When AgCd₂AlO₄ in I4̄2m is calculated with DFT-r2SCAN, the share of the equilibrium shape on {001} is 3 %.
When NaAl₃As₂Te₂ in P4̄m2 (face: (0 0 1)) is calculated with r²SCAN+rVV10 (remark: with most of the surface rearranged), the share of the equilibrium shape on {001} is 54 %.
When NdOsSi in P4/nmm (face: (0 0 1)) is calculated with r²SCAN+rVV10, the share of the equilibrium shape on {001} is 48 %.
We ran DFT-r2SCAN on LiNbCu₂ in I4̄ (face: (0 0 1)) and found that its share of the equilibrium shape on {001} is 61 %.
We ran r²SCAN+rVV10 on AgSn₄Se₅ in I4/m and found that its share of the equilibrium shape on {001} is 21 %.
We ran r²SCAN+rVV10 on Zn₄PNCl₂ in I4̄2m (face: (0 0 1)) (remark: with most of the surface rearranged) and found that its share of the equilibrium shape on {001} is 28 %.